Simulation summary

* low-density non-crystalline InGaZnO4 (mass density 4.75 g/cm³), O atom (bonded to 1 In and 2 Ga; 2.88 Å from the defect) at an O vacancy holding one H (charge -1; as H on metal; the missing O was bonded to 2 Ga and 1 Zn; nearest metals Zn at 1.7 Å, Ga at 1.7 Å, Ga at 2.9 Å, Ga at 3.5 Å and In at 3.8 Å): DFT-r2SCAN (remark: not checked against measurements; a learned potential made the glass; metals trap two of the electrons, and in HSE06 such forms are almost never as stable as charge +1; without the cell's charged background, about 0.2 eV higher per unit of positive charge; with the core hole its sign may differ) O 1s XPS binding energy shift (initial-state approximation) referenced to the mean of all O sites in the defect-free film -0.09 eV, change in the atom's initial-state O 1s binding energy on introducing the defect -0.04 eV